Simulation summary

Q: What does r²SCAN give for an O atom (neighbours Zn at 1.90 Å (which has 3 O), In at 2.09 Å (6 O), Zn at 2.10 Å (4 O), In at 2.47 Å (5 O); 3.44 Å from the defect) at an O vacancy (charge +1; the missing O was bonded to 1 In and 3 Zn; nearest metals In at 2.1 Å, Zn at 2.1 Å, Zn at 2.4 Å, Zn at 3.0 Å and Zn at 3.1 Å) in low-density non-crystalline InGaZnO4 (mass density 4.75 g/cm³) (remark: a learned potential made the glass; it may ionize in a larger cell; this form is never the stable one in HSE06)?
A: The net s spin on the atom (in its PAW sphere) is 0.006 electrons and the net p spin on the atom (in its PAW sphere) is 0.038 electrons.

Task: estimate the r²SCAN result for an O atom (neighbours Ga at 1.79 Å (which has 4 O), Zn at 1.97 Å (4 O), Zn at 1.97 Å (5 O); 2.46 Å from the defect) at interstitial H (charge 0; as H on metal; nearest metals Ga at 1.8 Å, Ga at 2.5 Å, Zn at 2.7 Å, Zn at 3.1 Å and Zn at 3.3 Å) in a-InGaZnO (In:Ga:Zn = 1:3:6) (remark: a learned potential made the glass; this form is never the stable one in HSE06).
Answer: net s spin on the atom (in its PAW sphere) 0.001 electrons and net p spin on the atom (in its PAW sphere) 0.059 electrons

Q: What does r²SCAN give for an In atom (neighbours O at 2.10, 2.12, 2.23, 2.24 and 2.26 Å; nearest metal Ga at 3.11 Å; 1.98 Å from the defect) at an O vacancy holding one H (charge 0; as H on metal; the missing O was bonded to 1 In, 1 Ga and 2 Zn; nearest metals In at 2.0 Å, In at 2.0 Å, Zn at 2.1 Å, Ga at 2.6 Å and Zn at 3.3 Å) in a-InGaZnO (In:Ga:Zn = 1:1:2) (remark: a learned potential made the glass; it may ionize in a larger cell; this form is never the stable one in HSE06)?
A: The net s spin on the atom (in its PAW sphere) is 0.044 electrons, the net p spin on the atom (in its PAW sphere) is 0.029 electrons and the net d spin on the atom (in its PAW sphere) is 0.009 electrons.

Q: What does r²SCAN give for an O atom (neighbours Ga at 1.80 Å (which has 4 O), Zn at 1.90 Å (4 O), Ga at 1.98 Å (5 O); 2.53 Å from the defect) at an O vacancy (charge +1; the missing O was bonded to 3 Ga; nearest metals Ga at 1.5 Å, Ga at 2.0 Å, Ga at 2.9 Å, Zn at 3.4 Å and Ga at 3.5 Å) in amorphous Ga-Zn oxide (Ga:Zn = 2:1) (remark: a learned potential made the glass; this form is never the stable one in HSE06)?
A: The net s spin on the atom (in its PAW sphere) is 0.003 electrons and the net p spin on the atom (in its PAW sphere) is 0.042 electrons.

Q: What does LAK on r2SCAN geometries give for a Zn atom (neighbours O at 1.94, 1.95, 2.09 and 2.26 Å; nearest metal Zn at 2.78 Å; 2.32 Å from the defect) at an O vacancy (charge +1; the missing O was bonded to 4 Zn; nearest metals Zn at 1.8 Å, Zn at 2.3 Å, Zn at 2.5 Å, Zn at 2.7 Å and Zn at 3.1 Å) in amorphous gallium zinc oxide with an atomic Ga:Zn ratio of 1:5 (remark: a learned potential made the glass; it may ionize in a larger cell; this form is never the stable one in HSE06)?
A: The net s spin on the atom (in its PAW sphere) is 0.001 electrons, the net p spin on the atom (in its PAW sphere) is 0.003 electrons and the net d spin on the atom (in its PAW sphere) is 0.007 electrons.

Task: estimate the LAK on r2SCAN geometries result for a Ga atom (neighbours O at 1.80, 1.87 and 1.90 Å; nearest metal Zn at 2.79 Å; 1.58 Å from the defect) at an O vacancy (charge +1; the missing O was bonded to 1 Ga and 3 Zn; nearest metals Zn at 1.4 Å, Ga at 1.6 Å, Ga at 3.2 Å, Zn at 3.2 Å and Ga at 3.6 Å) in a-InGaZnO (In:Ga:Zn = 1:3:2) (remark: a learned potential made the glass; this form is never the stable one in HSE06).
Answer: net s spin on the atom (in its PAW sphere) 0.050 electrons, net p spin on the atom (in its PAW sphere) 0.079 electrons and net d spin on the atom (in its PAW sphere) 0.015 electrons

Q: What does r²SCAN give for an O atom (neighbours Ga at 1.84 Å (which has 4 O), Zn at 1.92 Å (4 O), In at 2.06 Å (5 O); 2.42 Å from the defect) at interstitial H (charge 0; as H on metal; nearest metals Zn at 1.8 Å, Ga at 2.5 Å, Ga at 2.9 Å, Ga at 3.0 Å and Ga at 3.1 Å) in a-InGaZnO (In:Ga:Zn = 1:2:1) (remark: a learned potential made the glass; this form is never the stable one in HSE06)?
A: The net s spin on the atom (in its PAW sphere) is 0.005 electrons and the net p spin on the atom (in its PAW sphere) is 0.060 electrons.

Q: What does HSE06 on r2SCAN geometries give for an In atom (neighbours O at 2.10, 2.11, 2.15, 2.25, 2.29 and 2.63 Å; nearest metal Ga at 3.12 Å; 4.17 Å from the defect) at an O vacancy (charge +1; the missing O was bonded to 2 In and 1 Ga; nearest metals In at 1.7 Å, Ga at 1.8 Å, In at 2.5 Å, Ga at 2.9 Å and Zn at 3.0 Å) in a-InGaZnO (In:Ga:Zn = 2:3:1) (remark: a learned potential made the glass; this form is never the stable one in HSE06)?
A: The net s spin on the atom (in its PAW sphere) is 0.003 electrons, the net p spin on the atom (in its PAW sphere) is 0.003 electrons and the net d spin on the atom (in its PAW sphere) is 0.001 electrons.

Q: What does HSE06 on r2SCAN geometries give for a Ga atom (neighbours O at 1.84, 1.84 and 1.85 Å; nearest metal Ga at 3.03 Å; 1.67 Å from the defect) with the most spin in its sphere at an O vacancy (charge +1; the missing O was bonded to 3 Ga; nearest metals Ga at 1.7 Å, Ga at 1.9 Å, Ga at 2.1 Å, Ga at 3.0 Å and Ga at 3.5 Å) in glassy Ga2O3 (remark: a learned potential made the glass; this form is never the stable one in HSE06)?
A: The net s spin on the atom (in its PAW sphere) is 0.090 electrons, the net p spin on the atom (in its PAW sphere) is 0.097 electrons and the net d spin on the atom (in its PAW sphere) is 0.012 electrons.

Task: estimate the r²SCAN result for a Zn atom (neighbours O at 1.93, 1.99 and 2.02 Å; nearest metal In at 2.80 Å; 1.91 Å from the defect) at an O vacancy (charge +1; the missing O was bonded to 4 Zn; nearest metals Zn at 1.9 Å, Zn at 1.9 Å, Zn at 2.0 Å, Zn at 2.4 Å and Zn at 3.4 Å) in amorphous indium zinc oxide with an atomic In:Zn ratio of 1:2 (remark: a learned potential made the glass; it may ionize in a larger cell; this form is never the stable one in HSE06).
Answer: net s spin on the atom (in its PAW sphere) 0.024 electrons, net p spin on the atom (in its PAW sphere) 0.022 electrons and net d spin on the atom (in its PAW sphere) 0.005 electrons